## BiTlCs2Br6 (P4/mmm, tetragonal), ordered P4/mmm structure with 67% unlike-atom pairs
PBE+D3(BJ) results
configurational energy (Fm-3m ordering taken as zero): 40.53 meV/atom

## AlAg2Li (Pm-3m, cubic)
GGA-PBEsol results
remark: doubtful: it includes the strain energy of another functional's geometry
configurational energy (Fm-3m ordering taken as zero): 66.70 meV/atom